{"formula": "InGaAs2(110) covered by Mo2C", "xc": "r2SCAN", "specific interfacial energy [J/m^2]": 1.51}
{"formula": "amorphous Y0.8Si0.2O1.6 on monolayer WSe2", "xc": "r2SCAN", "remark": "a learned potential made the glass; this method failed its lab check", "insulator density [g/cm³]": 4.620, "electronic dielectric constant of the gate insulator": 3.504}
{"formula": "Pb3Sn on amorphous SiO2", "xc": "r2SCAN", "remark": "a learned potential made the glass", "gate electrode EWF [eV]": 3.936, "metal work function after separation from the dielectric [eV]": 3.918, "work per unit area to separate the interface without relaxation [J/m^2]": 0.058}
{"formula": "Cu(111)/Pt-terminated PtCoO2(0001)", "xc": "r²SCAN+rVV10", "remark": "this method failed its lab check", "interfacial work of separation [J/m^2]": 5.00, "W_ad (capped at 2γ_metal) [J/m^2]": 3.71, "contact angle θ [degrees]": 0}
{"formula": "interface between amorphous Mg0.8Al0.2O1.1 and Si", "xc": "r2SCAN", "remark": "a learned potential made the glass; this method failed its lab check", "insulator density [g/cm³]": 2.866, "electronic dielectric constant of the gate insulator": 2.799}
{"formula": "AuCr on amorphous Al2O3", "xc": "r²SCAN with HSE06 band edges", "remark": "a learned potential made the glass; doubtful", "hole Schottky barrier [eV]": 3.804}
{"formula": "P4/mmm FePt(001) on Fm-3m Co2MnSi(110)", "xc": "r²SCAN+rVV10", "interfacial work of separation [J/m^2]": 4.40, "shortest interatomic distance across the interface [Å]": 2.37, "work function of FePt minus that of Co2MnSi [eV]": -0.22}
{"formula": "monolayer α-In2Se3 (octahedral In down) on Rh(111)", "xc": "r²SCAN+rVV10", "energy per unit area to separate the interface into unrelaxed slabs [J/m^2]": 1.853, "interlayer spacing at the contact [Å]": 2.152, "contact work function [eV]": 5.231, "shift of the vacuum level caused by the 2D overlayer [eV]": -1.165}
{"formula": "Fm-3m Ir(110)/P2_12_12_1 Ag2GeO3(001)", "xc": "r²SCAN+rVV10 with HSE06 band edges", "remark": "this method failed a lab check: a barrier's change between two metals on one substrate", "electron Schottky barrier [eV]": 0.26, "hole Schottky barrier [eV]": 0.98}
{"formula": "Al(001)/Ti-terminated Ti5Si3(0001)", "xc": "r²SCAN+rVV10", "metal–substrate distance [Å]": 1.31}
{"formula": "diamond(001) covered by Au3In", "xc": "r2SCAN", "specific interfacial energy [J/m^2]": 4.42}
{"formula": "amorphous SiO2/largely crystalline HfO2 with an oxide layer of 75% Nb and 25% Be", "xc": "r2SCAN", "remark": "a learned potential made the glass", "change in threshold voltage [V]": -0.161, "added thickness [Å]": 2.816, "energy relative to the crystalline oxide, normalised per cation [eV]": 0.169}